With MS1, we obtain for NaLiPd3O4 [Imm2] (remark: doubtful: the cell and its end members may not have kept one structure) an E_mix (ref. Na2Pd3O4 and Li2Pd3O4, both Immm) of 5.385 meV per atom.